DFT results

PBEsol+D3(BJ) predicts that PbCdRbCs in Ama2 (remark: doubtful: it includes the strain energy of another functional's geometry) has an enthalpy of mixing ΔH$_{mix}$ from the Cmcm end members Cs$_2$CdPb and Rb$_2$CdPb of 3.058 meV per atom.